{"formula": "IrBa4Br4", "sg": "C2/m", "xc": "r2SCAN+rVV10", "nearest-neighbour bond length d(Ba–Ir) [Å]": 2.85, "nearest-neighbour bond length d(Ba–Br) [Å]": 3.24}
{"formula": "Pt2Ni", "sg": "Pnma", "xc": "DFT-r2SCAN", "nearest-neighbour bond length d(Ni–Pt) [Å]": 2.58}
{"formula": "Y4Ge3", "sg": "I-43d", "xc": "DFT-r2SCAN", "nearest-neighbour bond length d(Y–Ge) [Å]": 2.89}
{"formula": "NiTi2O10P2", "sg": "P21/c", "xc": "r2SCAN+U", "nearest-neighbour bond length d(P–O) [Å]": 1.53, "nearest-neighbour bond length d(Ti–O) [Å]": 1.75, "nearest-neighbour bond length d(Ni–O) [Å]": 2.04}
{"formula": "C9H12ClN3O4", "sg": "P-1", "xc": "r2SCAN+rVV10", "nearest-neighbour bond length d(H–Cl) [Å]": 2.09}
{"formula": "C18H32CuN2O16", "sg": "P-1", "xc": "r2SCAN+rVV10", "nearest-neighbour bond length d(H–O) [Å]": 0.97, "nearest-neighbour bond length d(N–H) [Å]": 1.06, "nearest-neighbour bond length d(H–C) [Å]": 1.09, "nearest-neighbour bond length d(C–O) [Å]": 1.25, "nearest-neighbour bond length d(N–C) [Å]": 1.35, "C–C nearest-neighbor distance [Å]": 1.39}
{"formula": "C14H10Cl4FeO2S7", "sg": "P-1", "xc": "r2SCAN+rVV10", "nearest-neighbour bond length d(H–C) [Å]": 1.08, "nearest-neighbour bond length d(C–O) [Å]": 1.33, "C–C nearest-neighbor distance [Å]": 1.35, "nearest-neighbour bond length d(C–S) [Å]": 1.66, "nearest-neighbour bond length d(Fe–Cl) [Å]": 2.19}
{"formula": "Pt7Rh4Mo", "sg": "P-1", "xc": "DFT-r2SCAN", "nearest-neighbour bond length d(Mo–Pt) [Å]": 2.72, "Pt–Pt nearest-neighbor distance [Å]": 2.72, "nearest-neighbour bond length d(Rh–Pt) [Å]": 2.72}
{"formula": "Pt4SiB", "sg": "C2/m", "xc": "DFT-r2SCAN", "nearest-neighbour bond length d(Pt–B) [Å]": 2.23, "nearest-neighbour bond length d(Pt–Si) [Å]": 2.42}
{"formula": "GeS", "sg": "R3m", "xc": "r2SCAN+rVV10", "nearest-neighbour bond length d(Ge–S) [Å]": 2.51}
{"formula": "C2H6N8O4", "sg": "P-1", "xc": "r2SCAN+rVV10", "nearest-neighbour bond length d(H–N) [Å]": 1.01, "nearest-neighbour bond length d(C–H) [Å]": 1.09, "nearest-neighbour bond length d(O–N) [Å]": 1.21, "N–N nearest-neighbor distance [Å]": 1.29, "nearest-neighbour bond length d(C–N) [Å]": 1.32}
{"formula": "MnCuTeS", "sg": "R3m", "xc": "DFT-r2SCAN", "nearest-neighbour bond length d(Cu–S) [Å]": 2.26, "nearest-neighbour bond length d(Mn–S) [Å]": 2.39, "nearest-neighbour bond length d(Cu–Te) [Å]": 2.54}